DFT results

MACE-MPA-0 (machine-learned potential) run on RhCrHf2 (space group P4/mmm, No. 123) finished: lowest q = 0 optical phonon frequency ν_opt (minus sign if imaginary) = 74.97 1/cm
EAM (force field) run on Cu3Au4 (space group I4/mmm, No. 139) (remark: doubtful: it relaxed to a cell whose proportions differ from the given one's by over 8%) finished: lowest q = 0 optical phonon frequency ν_opt (minus sign if imaginary) = 46.28 1/cm
PET-OMat-S (machine-learned potential) run on La4CoTe2 (space group I4/mmm) finished: lowest q = 0 optical phonon frequency ν_opt (minus sign if imaginary) = 42.08 1/cm
MACE-MPA-0+D3(BJ) (machine-learned potential) run on HgAsP (space group R3m, No. 160) finished: lowest q = 0 optical phonon frequency ν_opt (minus sign if imaginary) = 17.12 1/cm
DFT-PBEsol run on BiAuTe (space group P2_13, No. 198) finished: lowest q = 0 optical phonon frequency ν_opt (minus sign if imaginary) = 34.21 1/cm
DFT-PBEsol run on PdCaBN (space group P4/nmm, No. 129) finished: lowest q = 0 optical phonon frequency ν_opt (minus sign if imaginary) = 117.8 1/cm
MACE-MPA-0 (machine-learned potential) run on Ag8Y3 (space group C2/m, No. 12) finished: lowest q = 0 optical phonon frequency ν_opt (minus sign if imaginary) = 31.03 1/cm
DFT-PBEsol run on Pd5Hf3 (space group P4/mmm, No. 123) finished: lowest q = 0 optical phonon frequency ν_opt (minus sign if imaginary) = 53.90 1/cm
PET-OMat-S (machine-learned potential) run on GaIn2P2As (space group P-3m1, No. 164) finished: lowest q = 0 optical phonon frequency ν_opt (minus sign if imaginary) = 36.98 1/cm
DFT-PBEsol run on NiRhTi2Sb2 (space group R3m, No. 160) finished: lowest q = 0 optical phonon frequency ν_opt (minus sign if imaginary) = 98.28 1/cm
PET-OMat-S (machine-learned potential) run on Pt2AuAg3 (space group P-3m1) finished: lowest q = 0 optical phonon frequency ν_opt (minus sign if imaginary) = 56.76 1/cm
DFT-PBEsol run on AuCa2Ge2 (space group C2/m, No. 12) finished: lowest q = 0 optical phonon frequency ν_opt (minus sign if imaginary) = 53.17 1/cm